Calculated properties

Q: What does one-shot HSE06 on r2SCAN+rVV10 orbitals and geometries give for a free-standing (001) film of 8 cation layers cut from α-PbO2-type (Pbcn) GeO2 (indexed on a 4.3 × 5.3 × 4.8 Å cell, bare) (remark: not checked against measurements; the k-mesh can miss a band edge)?
A: The ionization energy averaged over both surfaces is 9.95 eV and the average electron affinity (EA) of the top and bottom surfaces is 5.73 eV.

Task: estimate the one-shot HSE06 on r2SCAN+rVV10 orbitals and geometries result for a substrate-free HfO$_2$ film 8 cation layers thick, cut parallel to the (201) plane of the antipolar Pbca crystal (indexing cell 10.0 Å × 5.2 Å × 5.0 Å, H$_2$O uptake of 6 per 74 Å² per side) (remark: not checked against measurements; some molecules are loosely bound and turn easily; sensitive to the arrangement of H; the k-mesh can miss a band edge).
Answer: ionization energy averaged over both surfaces 7.42 eV, average electron affinity (EA) of the top and bottom surfaces 1.34 eV and theoretical band-gap energy (counting any surface states) 6.09 eV

Task: estimate the r2SCAN+rVV10 result for a free-standing Hf$_{0.5}$Zr$_{0.5}$O$_2$ slab (parent phase: polar orthorhombic Pca21, orientation: (100), cation layers: 6) (c-axis polar, Hf and Zr planes alternating, 1×2 supercell, no adsorbates, 2 Sc replacing Hf plus 1 O vacancy per 51 Å² cell, dopants in the mid-film layers) (remark: not checked against measurements; the doped film is only metastable; the k-mesh can miss a band edge).
Answer: IP (face with the higher vacuum level prior to doping) 7.58 eV, I$_P$ at the lower-vacuum-level face (pre-doping) 7.63 eV, EA, face with the higher undoped vacuum level 3.58 eV, E$_A$ at the face with the lower vacuum level prior to doping 3.63 eV and theoretical band-gap energy (counting any surface states) 4.00 eV

Task: estimate the one-shot HSE06 on r2SCAN+rVV10 orbitals and geometries result for an unsupported w-GaN(10$\bar{1}$0) film (P6_3mc, 6 cation layers) (unpassivated slab, 2×1 in-plane supercell, 1 Al in place of Ga per 33 Å², dopants in the outermost cation plane) (remark: not checked against measurements; the k-mesh can miss a band edge).
Answer: ionization potential (IP) at the face nearest the dopants 6.42 eV, ionisation energy of the far face 6.51 eV, electron affinity (EA) at the face closest to the dopants 3.51 eV, far-side electron affinity 3.60 eV and theoretical band-gap energy (counting any surface states) 2.91 eV

Q: What does r2SCAN+rVV10 give for a free-standing (-111) film of 6 cation layers cut from monoclinic (P21/c) Hf0.5Zr0.5O2 (Hf and Zr in alternate planes, bare, doped with 2 Sm for Hf and 1 O vacancy per 44 Å² cell, dopants in the second cation layer) (remark: not checked against measurements; includes a move of the O vacancy to the surface; the k-mesh can miss a band edge; 4f levels left out)?
A: The ionization potential (IP) at the face nearest the dopants is 6.56 eV, the ionisation energy of the far face is 6.81 eV, the electron affinity (EA) at the face closest to the dopants is 2.50 eV, the far-side electron affinity is 2.76 eV and the theoretical band-gap energy (counting any surface states) is 4.06 eV.

Q: What does one-shot HSE06 on r2SCAN+rVV10 orbitals and geometries give for an unsupported ultrathin film of rutile-phase TiO$_2$ (P42/mnm) consisting of 6 cation planes parallel to (110) (2×1 cell, bare, 2 N on O sites and 1 O vacancy per 38 Å² cell, dopants in the second cation layer) (remark: not checked against measurements; the k-mesh can miss a band edge)?
A: The ionization potential (IP) at the face nearest the dopants is 7.10 eV and the ionisation energy of the far face is 8.12 eV.

Q: What does one-shot HSE06 on r2SCAN+rVV10 orbitals and geometries give for a free-standing α-Al$_2$O$_3$(11$\bar{2}$0) slab (corundum, R$\bar{3}$c) with 6 cation layers (indexed to lattice parameters 4.8, 4.8 and 13.0 Å, both faces N-substituted, each with 1 × (2 N for 3 O) per 36 Å² cell) (remark: not checked against measurements; the k-mesh can miss a band edge)?
A: The ionization energy averaged over both surfaces is 6.97 eV, the average electron affinity (EA) of the top and bottom surfaces is 2.18 eV and the theoretical band-gap energy (counting any surface states) is 4.79 eV.

Task: estimate the one-shot HSE06 on r2SCAN+rVV10 orbitals and geometries result for a free-standing Hf$_{0.5}$Zr$_{0.5}$O$_2$ slab (parent phase: polar orthorhombic Pca21, orientation: (111), cation layers: 6) (polar axis c, Hf and Zr in alternating planes, 1×2 cell, with 2 OH⁻ on the positive face and 2 H⁺ on the negative face, doped with 2 Y for Hf and 1 O vacancy per 91 Å² cell, dopants in the outermost cation layer at the positive face) (remark: not checked against measurements; includes a lasting rearrangement of the host; sensitive to the arrangement of H; the k-mesh can miss a band edge).
Answer: surface ionization energy at the positive end of the polarization 7.44 eV, ionization potential of the negatively polarized surface 7.03 eV, electron affinity χ of the positively poled surface 1.82 eV, P− surface electron affinity 1.41 eV and theoretical band-gap energy (counting any surface states) 5.62 eV

Task: estimate the one-shot HSE06 on r2SCAN+rVV10 orbitals and geometries result for a free-standing (-201) film of 6 cation layers cut from β (C2/m) Ga2O3 (indexed on a 12.2 × 3.0 × 5.8 Å cell, 2×1 cell, with 2 × (O added as a peroxide) on each face per 45 Å² cell) (remark: not checked against measurements; the k-mesh can miss a band edge).
Answer: ionization energy averaged over both surfaces 8.22 eV, average electron affinity (EA) of the top and bottom surfaces 6.42 eV and theoretical band-gap energy (counting any surface states) 1.80 eV

Task: estimate the r2SCAN+rVV10 result for a freestanding (111)-oriented cubic fluorite CeO$_2$ (Fm-3m) film 6 cation layers thick (1×2 cell, bare, 2 Y and 1 V_O per 102 Å² cell with Y substituted for Ce, dopants in the outermost cation layer) (remark: not checked against measurements; the k-mesh can miss a band edge).
Answer: ionization potential (IP) at the face nearest the dopants 6.20 eV, ionisation energy of the far face 6.51 eV, electron affinity (EA) at the face closest to the dopants 4.18 eV, far-side electron affinity 4.49 eV and theoretical band-gap energy (counting any surface states) 2.02 eV

Task: estimate the one-shot HSE06 on r2SCAN+rVV10 orbitals and geometries result for a free-standing ZrO$_2$ slab (parent phase: polar orthorhombic Pca21, orientation: (001), cation layers: 6) (c-polar, 1×2 cell, 2 OH⁻ on the +P face and 2 H⁺ on the −P face, 1 Y-for-Zr and 1 H interstitial per 53 Å² cell, dopants in the surface cation layer at the −P end) (remark: not checked against measurements; sensitive to the arrangement of H; the k-mesh can miss a band edge).
Answer: surface ionization energy at the positive end of the polarization 7.45 eV, ionization potential of the negatively polarized surface 6.53 eV, electron affinity χ of the positively poled surface 2.22 eV, P− surface electron affinity 1.30 eV and theoretical band-gap energy (counting any surface states) 5.23 eV

Task: estimate the one-shot HSE06 on r2SCAN+rVV10 orbitals and geometries result for a free-standing (100) slab of tetragonal (P42/nmc) Hf$_{0.5}$Zr$_{0.5}$O$_2$ with 8 cation layers (top and bottom each with 1 NH instead of O per 37 Å² cell, alternating atomic layers of Hf and Zr, (hkl) in the 3.6 × 3.6 × 5.2 Å setting) (remark: not checked against measurements; it may have no barrier to the lower form; sensitive to the arrangement of H; only metastable; the k-mesh can miss a band edge).
Answer: ionization energy averaged over both surfaces 6.55 eV, average electron affinity (EA) of the top and bottom surfaces 1.40 eV and theoretical band-gap energy (counting any surface states) 5.15 eV

Q: What does one-shot HSE06 on r2SCAN+rVV10 orbitals and geometries give for a free-standing HfO$_2$ slab (parent phase: polar orthorhombic Pca21, orientation: (111), cation layers: 6) (polar c axis, 1×2 supercell, 2 OH⁻ adsorbed on the positive surface and as many H⁺ on the negative, 2 La substituting for Hf and 1 O vacancy, all per 90 Å² cell, dopants in the central layers) (remark: not checked against measurements; sensitive to the arrangement of H; the k-mesh can miss a band edge)?
A: The surface ionization energy at the positive end of the polarization is 6.44 eV, the ionization potential of the negatively polarized surface is 7.05 eV, the electron affinity χ of the positively poled surface is 1.43 eV, the P− surface electron affinity is 2.03 eV and the theoretical band-gap energy (counting any surface states) is 5.02 eV.

Task: estimate the one-shot HSE06 on r2SCAN+rVV10 orbitals and geometries result for a self-supporting (101)-cut sheet of tetragonal anatase (I41/amd) TiO$_2$ made up of 6 layers of cations (2×1 surface cell, unpassivated surfaces, 1 Ta_Ti and 1 N_O co-doping per 39 Å² supercell, dopants in the central layers of the slab) (remark: not checked against measurements; the k-mesh can miss a band edge).
Answer: ionization energy averaged over both surfaces 7.86 eV

Q: What does r2SCAN+rVV10 give for a free-standing ($\bar{1}$11) slab of monoclinic (P21/c) ZrO$_2$ with 6 cation layers (bare 2×1 supercell of 89 Å² with 2 Al substituting for Zr and 1 O vacancy, dopants in cation layer 2 from the surface) (remark: not checked against measurements; the k-mesh can miss a band edge)?
A: The ionization potential (IP) at the face nearest the dopants is 6.65 eV, the ionisation energy of the far face is 6.85 eV, the electron affinity (EA) at the face closest to the dopants is 2.74 eV, the far-side electron affinity is 2.95 eV and the theoretical band-gap energy (counting any surface states) is 3.91 eV.

Q: What does one-shot HSE06 on r2SCAN+rVV10 orbitals and geometries give for a free-standing (001) slab of monoclinic (P21/c) Hf$_{0.5}$Zr$_{0.5}$O$_2$ with 6 cation layers (Hf and Zr on alternating planes, 2×1 lateral cell, bare faces, 2 Lu_Hf + 1 V_O in each 53 Å² cell, dopants at the film centre) (remark: not checked against measurements; the k-mesh can miss a band edge; 4f levels left out)?
A: The IP (face with the higher vacuum level prior to doping) is 8.76 eV, the I$_P$ at the lower-vacuum-level face (pre-doping) is 8.11 eV, the EA, face with the higher undoped vacuum level is 3.48 eV, the E$_A$ at the face with the lower vacuum level prior to doping is 2.84 eV and the theoretical band-gap energy (counting any surface states) is 5.27 eV.

Q: What does one-shot HSE06 on r2SCAN+rVV10 orbitals and geometries give for a free-standing (001) slab of monoclinic (P21/c) ZrO$_2$ with 6 cation layers (2×1 cell, bare, 1 Mg and 1 V_O per 54 Å² cell with Mg substituted for Zr, dopants in the outermost cation layer) (remark: not checked against measurements; the k-mesh can miss a band edge)?
A: The ionization potential (IP) at the face nearest the dopants is 8.01 eV, the ionisation energy of the far face is 8.58 eV, the electron affinity (EA) at the face closest to the dopants is 2.77 eV, the far-side electron affinity is 3.34 eV and the theoretical band-gap energy (counting any surface states) is 5.24 eV.

Task: estimate the r2SCAN+rVV10 result for a free-standing (110) film of 6 cation layers cut from rutile (P42/mnm) GeO2 (2×1 cell, bare, doped with 2 Al for Ge and 1 O vacancy per 36 Å² cell, dopants in the middle layers) (remark: not checked against measurements; the k-mesh can miss a band edge).
Answer: depth of the valence band maximum below the higher of the two surface vacuum levels 8.19 eV, lower of the two faces' vacuum levels minus the valence band edge energy 8.14 eV, electron affinity of the surface with the higher vacuum level 6.07 eV, electron affinity χ at the face with the lower vacuum level 6.02 eV and theoretical band-gap energy (counting any surface states) 2.12 eV

Task: estimate the r2SCAN+rVV10 result for a free-standing (0001) La$_2$O$_3$ slab (hexagonal, P-3m1) comprising 4 cation layers (p(2×2), on each face 1 O each exchanged for 2 Cl per 53 Å² cell, hkl on a = 3.9, b = 3.9, c = 6.1 Å) (remark: not checked against measurements; the film left that phase as it relaxed, and what it became depends on the search; the k-mesh can miss a band edge).
Answer: ionization energy averaged over both surfaces 6.70 eV, average electron affinity (EA) of the top and bottom surfaces 2.91 eV and theoretical band-gap energy (counting any surface states) 3.80 eV

Q: What does one-shot HSE06 on r2SCAN+rVV10 orbitals and geometries give for a freestanding (100)-oriented cubic fluorite CeO$_2$ (Fm-3m) film 6 cation layers thick (1 O per face in a 29 Å² surface unit cell, each replaced with 2 Cl) (remark: not checked against measurements; the k-mesh can miss a band edge)?
A: The ionization energy averaged over both surfaces is 8.70 eV.

Q: What does r2SCAN+rVV10 give for a substrate-free Hf$_{0.5}$Zr$_{0.5}$O$_2$ film 6 cation layers thick, cut parallel to the (001) plane of the antipolar Pbca crystal (indexed on a 10.0 × 5.2 × 5.1 Å cell, Hf and Zr in alternate planes, bare, doped with 1 Ti for Hf per 53 Å² cell, dopants in the second cation layer) (remark: not checked against measurements; includes a lasting rearrangement of the host; the k-mesh can miss a band edge)?
A: The ionization potential (IP) at the face nearest the dopants is 7.36 eV, the ionisation energy of the far face is 6.59 eV, the electron affinity (EA) at the face closest to the dopants is 4.39 eV, the far-side electron affinity is 3.63 eV and the theoretical band-gap energy (counting any surface states) is 2.96 eV.

Q: What does one-shot HSE06 on r2SCAN+rVV10 orbitals and geometries give for an unsupported w-ZnO(0001) film (P6_3mc, 10 cation layers) (2×2 surface unit cell (36 Å²) with 2 each of OH⁻ and H⁺ adsorbed on the positive and negative sides, respectively) (remark: not checked against measurements; sensitive to the arrangement of H; the k-mesh can miss a band edge)?
A: The surface ionization energy at the positive end of the polarization is 5.31 eV, the ionization potential of the negatively polarized surface is 5.38 eV, the electron affinity χ of the positively poled surface is 3.07 eV, the P− surface electron affinity is 3.13 eV and the theoretical band-gap energy (counting any surface states) is 2.24 eV.

Q: What does HSE06 on r2SCAN+rVV10 geometries give for a free-standing ZrO$_2$ slab (parent phase: polar orthorhombic Pca21, orientation: (011), cation layers: 8) (polar c axis, -1.5% in-plane biaxial strain, unpassivated) (remark: not checked against measurements; it may have no barrier to the lower form; only metastable; the k-mesh can miss a band edge)?
A: The surface ionization energy at the positive end of the polarization is 5.06 eV, the ionization potential of the negatively polarized surface is 7.01 eV, the electron affinity χ of the positively poled surface is 1.44 eV, the P− surface electron affinity is 3.40 eV and the theoretical band-gap energy (counting any surface states) is 3.62 eV.

Task: estimate the r2SCAN+rVV10 result for a free-standing (001) film of 6 cation layers cut from monoclinic (P21/c) HfO2 (2×1 cell, bare, doped with 2 Lu for Hf and 1 O vacancy per 53 Å² cell, dopants in the outermost cation layer) (remark: not checked against measurements; the k-mesh can miss a band edge; 4f levels left out).
Answer: ionization potential (IP) at the face nearest the dopants 6.87 eV, ionisation energy of the far face 7.27 eV, electron affinity (EA) at the face closest to the dopants 2.81 eV, far-side electron affinity 3.21 eV and theoretical band-gap energy (counting any surface states) 4.06 eV

Q: What does r2SCAN+rVV10 give for a free-standing ZrO$_2$ slab (parent phase: polar orthorhombic Pca21, orientation: (100), cation layers: 6) (polar axis along c, 1×2 supercell, clean surfaces, 1 Ca substituting for Zr in the outermost cation layer, 1 O vacancy, both per 51 Å² supercell) (remark: not checked against measurements; the doped film is only metastable; the k-mesh can miss a band edge)?
A: The ionization potential (IP) at the face nearest the dopants is 6.90 eV, the ionisation energy of the far face is 7.59 eV, the electron affinity (EA) at the face closest to the dopants is 2.89 eV, the far-side electron affinity is 3.58 eV and the theoretical band-gap energy (counting any surface states) is 4.01 eV.

Q: What does one-shot HSE06 on r2SCAN+rVV10 orbitals and geometries give for a free-standing ($\bar{1}$11) slab of monoclinic (P21/c) ZrO$_2$ with 6 cation layers (2 H$_2$O per face per 44 Å² cell, 2 Gd_Zr and 1 O vacancy, second-layer cation dopants) (remark: not checked against measurements; sensitive to the arrangement of H; the k-mesh can miss a band edge; 4f levels left out)?
A: The ionization potential (IP) at the face nearest the dopants is 6.96 eV, the ionisation energy of the far face is 7.35 eV, the electron affinity (EA) at the face closest to the dopants is 1.51 eV, the far-side electron affinity is 1.90 eV and the theoretical band-gap energy (counting any surface states) is 5.44 eV.

Q: What does r2SCAN+rVV10 give for a free-standing Hf$_{0.5}$Zr$_{0.5}$O$_2$ slab (parent phase: polar orthorhombic Pca21, orientation: (111), cation layers: 6) (polar axis c, Hf and Zr in alternate planes, 1×2 cell, with 2 × (OH⁻ added on the positive face and H⁺ added on the negative face), doped with 1 Si for Hf per 91 Å² cell, dopants in the outermost cation layer at the polarization's positive face) (remark: not checked against measurements; includes a lasting rearrangement of the host; sensitive to the arrangement of H; the k-mesh can miss a band edge)?
A: The surface ionization energy at the positive end of the polarization is 6.80 eV, the ionization potential of the negatively polarized surface is 6.24 eV, the electron affinity χ of the positively poled surface is 2.45 eV, the P− surface electron affinity is 1.89 eV and the theoretical band-gap energy (counting any surface states) is 4.35 eV.

Task: estimate the one-shot HSE06 on r2SCAN+rVV10 orbitals and geometries result for a free-standing (001) slab of monoclinic (P21/c) ZrO$_2$ with 6 cation layers (2×1 cell, bare, 1 Sr and 1 V_O per 54 Å² cell with Sr substituted for Zr, dopants in the outermost cation layer) (remark: not checked against measurements; the k-mesh can miss a band edge).
Answer: ionization potential (IP) at the face nearest the dopants 6.97 eV, ionisation energy of the far face 8.76 eV, electron affinity (EA) at the face closest to the dopants 2.03 eV, far-side electron affinity 3.82 eV and theoretical band-gap energy (counting any surface states) 4.95 eV

Q: What does r2SCAN+rVV10 give for a free-standing rock-salt (Fm-3m) MgO(100) slab with 7 cation layers (p(3×3), clean surfaces, 1 Zn on Mg sites per 79 Å², dopants in the central layers) (remark: not checked against measurements; the k-mesh can miss a band edge)?
A: The ionization energy averaged over both surfaces is 5.33 eV, the average electron affinity (EA) of the top and bottom surfaces is 1.21 eV and the theoretical band-gap energy (counting any surface states) is 4.11 eV.

Q: What does one-shot HSE06 on r2SCAN+rVV10 orbitals and geometries give for a free-standing (111) film of 6 cation layers cut from monoclinic (P21/c) ZrO2 (bare, doped with 1 Ge for Zr per 49 Å² cell, dopants in the second cation layer) (remark: not checked against measurements; the k-mesh can miss a band edge)?
A: The ionization potential (IP) at the face nearest the dopants is 7.84 eV, the ionisation energy of the far face is 7.71 eV, the electron affinity (EA) at the face closest to the dopants is 2.60 eV, the far-side electron affinity is 2.47 eV and the theoretical band-gap energy (counting any surface states) is 5.24 eV.

Q: What does one-shot HSE06 on r2SCAN+rVV10 orbitals and geometries give for a free-standing (0001) film of 7 cation layers cut from wurtzite (P63mc) AlN (2×2 cell, with 3 × (OH⁻ added on the positive face and H⁺ added on the negative face), doped with 1 Lu for Al per 33 Å² cell, dopants in the outermost cation layer at the polarization's negative face) (remark: not checked against measurements; sensitive to the arrangement of H; the k-mesh can miss a band edge; 4f levels left out)?
A: The surface ionization energy at the positive end of the polarization is 6.02 eV, the ionization potential of the negatively polarized surface is 4.46 eV, the electron affinity χ of the positively poled surface is 2.44 eV, the P− surface electron affinity is 0.87 eV and the theoretical band-gap energy (counting any surface states) is 3.59 eV.

Task: estimate the one-shot HSE06 on r2SCAN+rVV10 orbitals and geometries result for a free-standing ZrO$_2$ slab (parent phase: polar orthorhombic Pca21, orientation: (001), cation layers: 6) (c-polar, 1×2 cell, 2 OH⁻ on the +P face and 2 H⁺ on the −P face, 1 La-for-Zr and 1 H interstitial per 53 Å² cell, dopants in the surface cation layer at the −P end) (remark: not checked against measurements; sensitive to the arrangement of H; the k-mesh can miss a band edge).
Answer: surface ionization energy at the positive end of the polarization 7.49 eV, ionization potential of the negatively polarized surface 6.20 eV, electron affinity χ of the positively poled surface 2.20 eV, P− surface electron affinity 0.91 eV and theoretical band-gap energy (counting any surface states) 5.29 eV